First-principles data

Q: What does DD-r2SCAN give for N_C–V_C in 4H-silicon carbide (space group P63mc) (on the hexagonal site of C and the quasi-cubic site of C, net spin 1 μB at charge 0 and 0 μB at charge -1)?
A: The mass-weighted displacement ΔQ between the charge states (0/-1) is 1.28 amu^½ Å and the largest displacement of an atom between the charge states (0/-1) is 0.19 Å.

Q: What does HSE06 give for an O vacancy near the interface of HfO2/SiO2 on the (110) surface of Si (0.2 Å into the amorphous SiO2 from interface 1, the upper (110) face of Si against SiO2, at a site bonded to 2 Si) (remark: one site in one model; one charge is only metastable; this method missed its lab check; includes rebonding)?
A: The mass-weighted displacement ΔQ between the charge states (0/-1) is 19.6 amu^½ Å.

Q: What does HSE06 give for a gallium vacancy near the interface of Al2SiO5 with the (0001) surface of GaN (0.8 Å into the GaN from interface 1, the Ga face, (0001), of GaN against Al2SiO5, at a site bonded to 3 N + 1 O) (remark: one site in one model; this method missed its lab check; includes rebonding)?
A: The mass-weighted displacement ΔQ between the charge states (+1/-1) is 11.5 amu^½ Å.

Task: estimate the HISS result for Ru_Ti in tetragonal strontium titanate (net spin 2 μB at charge 0 and 1 μB at charge -1) (remark: depends on the cell's size; may include a distortion of the host itself).
Answer: mass-weighted displacement ΔQ between the charge states (0/-1) 2.10 amu^½ Å and largest displacement of an atom between the charge states (0/-1) 0.11 Å

Q: What does HISS give for N_O in bixbyite yttrium oxide (net spin 1 μB at charge +4 and 2 μB at charge +3, in a metastable form at charge +3) (remark: it has rearranged away from the named sites; one charge is never the lowest (negative U))?
A: The mass-weighted displacement ΔQ between the charge states (+4/+3) is 2.83 amu^½ Å and the largest displacement of an atom between the charge states (+4/+3) is 0.16 Å.

Q: What does HSE06 give for a near-interfacial C_i defect in the SiO2-on-4H-SiC(1-100) structure (1.1 Å into the amorphous SiO2 from interface 1, bonded to 1 C + 1 O at charge +2, bonded to 1 O + 2 Si at charge -2) (remark: one site in one model; includes a wider rearrangement of the stack; its rebonding leaves an atom further out short of a bond; the defect moves or rebonds away from this site; its depth differs with its charge; this method missed its lab check; includes rebonding)?
A: The mass-weighted displacement ΔQ between the charge states (+2/+1) is 31.0 amu^½ Å.

Q: What does HSE06 give for Li on Ga's site next to a vacancy of O in beta-Ga2O3 (space group C2/m) (on the Ga site with 4 O neighbours at a mean 1.84 Å and the O site with 3 Ga neighbours at a mean 1.91 Å, net spin 2 μB at charge +2 and 1 μB at charge +1)?
A: The mass-weighted displacement ΔQ between the charge states (+2/+1) is 2.58 amu^½ Å and the largest displacement of an atom between the charge states (+2/+1) is 0.22 Å.

Task: estimate the HSE06 result for Rh_Mg in rock-salt magnesium oxide (net spin 1 μB at charge +2 and 0 μB at charge +1).
Answer: mass-weighted displacement ΔQ between the charge states (+2/+1) 0.98 amu^½ Å and largest displacement of an atom between the charge states (+2/+1) 0.08 Å

Task: estimate the HSE06+D3(BJ) result for a Mo vacancy near the interface of amorphous HfO2 on monolayer MoS2 (3.0 Å into the monolayer MoS2 from interface 1, at a site bonded to 6 S) (remark: one site in one model; includes a wider rearrangement of the stack; the carrier is trapped on other atoms nearby; not converged with the cell's size; this method missed its lab check; includes rebonding).
Answer: mass-weighted displacement ΔQ between the charge states (0/-2) 19.8 amu^½ Å

Q: What does HISS give for Nb_C in carbon (space group Fd-3m) (net spin 1 μB at charge 0 and 2 μB at charge -1)?
A: The mass-weighted displacement ΔQ between the charge states (0/-1) is 0.27 amu^½ Å and the largest displacement of an atom between the charge states (0/-1) is 0.02 Å.

Q: What does HSE06 give for interstitial H near the interface of SiO2 on relaxed Si0.25Ge0.75(001) (0.4 Å into the Si0.25Ge0.75 from interface 1, bonded to 2 Si at charge +1, bonded to 1 Si at charge -1) (remark: one site in one model; its rebonding leaves an atom further out short of a bond; this method missed its lab check; includes rebonding)?
A: The mass-weighted displacement ΔQ between the charge states (+1/-1) is 7.3 amu^½ Å.

Task: estimate the DD-r2SCAN result for a vacancy of As next to interstitial H in zinc-blende GaAs (space group F-43m) (net spin 1 μB at charge +1 and 0 μB at charge 0) (remark: one charge is never the lowest (negative U)).
Answer: mass-weighted displacement ΔQ between the charge states (+1/0) 10.41 amu^½ Å and largest displacement of an atom between the charge states (+1/0) 0.91 Å

Task: estimate the HSE06 result for Li_Zn–Sn_Ga in IGZO (space group P2/m) (with its cations ordered, net spin 1 μB at charge +1 and 0 μB at charge 0).
Answer: mass-weighted displacement ΔQ between the charge states (+1/0) 2.85 amu^½ Å and largest displacement of an atom between the charge states (+1/0) 0.17 Å

Task: estimate the HSE06 result for nitrogen on the oxygen site near the interface of a-HfO2 on a-InGa3Zn2O8 (0.1 Å into the amorphous InGa3Zn2O8 from interface 1, at a site bonded to 2 Hf + 1 In) (remark: one site in one model; one charge is only metastable; the glass itself may hold the carrier; includes a wider rearrangement of the stack; not converged with the cell's size; this method missed its lab check; includes rebonding).
Answer: mass-weighted displacement ΔQ between the charge states (+2/-1) 48.6 amu^½ Å

Task: estimate the HSE06 result for Ga on As's site near the interface of Al2O3 on In0.5Ga0.5As(110) (3.1 Å into the In0.5Ga0.5As from interface 1, the upper (110) face of In0.5Ga0.5As against Al2O3, at a site bonded to 2 Ga + 2 In) (remark: one site in one model; one charge is only metastable; this method missed its lab check; includes rebonding).
Answer: mass-weighted displacement ΔQ between the charge states (+2/0) 16.2 amu^½ Å

Q: What does DD-r2SCAN give for N_O in monoclinic zirconia (on the O site with 3 Zr neighbours at a mean 2.09 Å, net spin 1 μB at charge +2 and 0 μB at charge +1, in a metastable form at charge +2) (remark: one charge is never the lowest (negative U))?
A: The mass-weighted displacement ΔQ between the charge states (+2/+1) is 2.13 amu^½ Å and the largest displacement of an atom between the charge states (+2/+1) is 0.17 Å.

Q: What does r2SCAN give for a vacancy of Ge next to interstitial H in zinc-blende SiGe (space group F-43m) (an ordered alloy, net spin 1 μB at charge 0 and 0 μB at charge -1) (remark: the same atoms are lower as another defect; the spin is unsure)?
A: The mass-weighted displacement ΔQ between the charge states (0/-1) is 5.30 amu^½ Å and the largest displacement of an atom between the charge states (0/-1) is 0.51 Å.

Q: What does HSE06 give for an H interstitial near the Al2O3/Al0.25Ga0.75N(0001) interface (5.1 Å into the amorphous Al2O3 from interface 1, the Ga face, (0001), of Al0.25Ga0.75N against Al2O3, bonded to 1 O at charge +1, bonded to 2 Al at charge -1) (remark: one site in one model; its depth differs with its charge; this method missed its lab check; includes rebonding)?
A: The mass-weighted displacement ΔQ between the charge states (+1/-1) is 8.7 amu^½ Å.

Task: estimate the r2SCAN result for Zn_Al in alpha-alumina (space group R-3c) (net spin 2 μB at charge +1 and 1 μB at charge 0).
Answer: mass-weighted displacement ΔQ between the charge states (+1/0) 0.80 amu^½ Å and largest displacement of an atom between the charge states (+1/0) 0.06 Å

Q: What does r2SCAN give for As on N's site next to interstitial N in wurtzite GaN (space group P63mc) (net spin 1 μB at charge +2 and 0 μB at charge +1) (remark: it has rearranged away from the named sites; one charge is never the lowest (negative U); the pair isn't bound at some charges)?
A: The mass-weighted displacement ΔQ between the charge states (+2/+1) is 1.90 amu^½ Å and the largest displacement of an atom between the charge states (+2/+1) is 0.13 Å.

Q: What does HISS give for As on Al's site in wurtzite AlN (space group P63mc) (net spin 0 μB at charge 0 and 1 μB at charge -1) (remark: one charge is never the lowest (negative U))?
A: The mass-weighted displacement ΔQ between the charge states (0/-1) is 3.54 amu^½ Å and the largest displacement of an atom between the charge states (0/-1) is 0.37 Å.

Q: What does HISS give for Al_Ge in alpha-quartz germanium dioxide (space group P3121) (net spin 2 μB at charge +1 and 1 μB at charge 0, in a metastable form at charge 0)?
A: The mass-weighted displacement ΔQ between the charge states (+1/0) is 2.86 amu^½ Å and the largest displacement of an atom between the charge states (+1/0) is 0.20 Å.

Q: What does HSE06 give for O_i in ferroelectric orthorhombic hafnium oxide (net spin 1 μB at charge +1 and 0 μB at charge 0) (remark: one charge is never the lowest (negative U))?
A: The mass-weighted displacement ΔQ between the charge states (+1/0) is 3.14 amu^½ Å and the largest displacement of an atom between the charge states (+1/0) is 0.22 Å.

Task: estimate the r2SCAN result for V_Ga in zinc-blende gallium phosphide (space group F-43m) (net spin 2 μB at charge -1 and 1 μB at charge -2).
Answer: mass-weighted displacement ΔQ between the charge states (-1/-2) 2.19 amu^½ Å and largest displacement of an atom between the charge states (-1/-2) 0.12 Å